We ran rev-vdW-DF2 on P(ads) on the Rh (100) facet (1.7 P atoms/nm², most stable site) (remark: this method missed its lab check on pure metals) and found that its adsorption energy for PH3(g) + * → P* + 3/2 H2(g) (negative if exothermic) is -2.99 eV.
We ran rev-vdW-DF2 on the Cl adatom on the stepped Ru(10-15) surface (1.0 Cl atoms/nm², most stable site) (remark: this method missed its lab check on pure metals) and found that its Cl adsorption energy relative to gas-phase HCl − ½ H2, negative when exothermic is -2.01 eV.
When Cl(ads) on the W (100) facet (1.2 Cl atoms/nm², most stable site) is calculated with r2SCAN+rVV10 on rescaled rev-vdW-DF2 geometries (remark: the same calculation in rev-vdW-DF2 missed its lab check on pure metals), the Cl adsorption energy relative to gas-phase HCl − ½ H2, negative when exothermic is -2.52 eV.
We ran rev-vdW-DF2 on r2SCAN+rVV10 geometries on one H2 molecule on free-standing monolayer 1H-WS2 with a vacancy of one W and three of its S neighbours (cut from the upper face) (remark: r2SCAN+rVV10 missed its lab check on the few such cases measured; the defect has reconstructed, with an atom moved to another site; the molecule can also react with the sheet) and found that its adsorption energy E_ads (upper-face physisorbed state, negative if bound) is -0.072 eV.
We ran BEEF-vdW on rescaled rev-vdW-DF2 geometries on B(ads) on the Cu (110) facet (1.8 B atoms/nm², most stable site) (remark: the same calculation in rev-vdW-DF2 missed its lab check on pure metals) and found that its adsorption energy for BH3(g) + * → B* + 3/2 H2(g) (negative if exothermic) is 0.43 eV.
We ran RPBE on rescaled rev-vdW-DF2 geometries on the O adatom on the stepped Ir(211) surface (1.4 O atoms/nm², most stable site) (remark: the same calculation in rev-vdW-DF2 missed its lab check on pure metals) and found that its adsorption energy Ead of oxygen with μ_O = E(H2O) − E(H2) (gas-phase molecules, Ead < 0 exothermic) is 0.06 eV.
We ran rev-vdW-DF2 on atomic S on the Al-terminated NiAl(100) surface (1.5 S atoms/nm², most stable site) (remark: this method missed its lab check on pure metals; the clean slab may be magnetic) and found that its adsorption energy Ead of sulfur with μ_S = E(H2S) − E(H2) (gas-phase molecules, Ead < 0 exothermic) is -2.29 eV.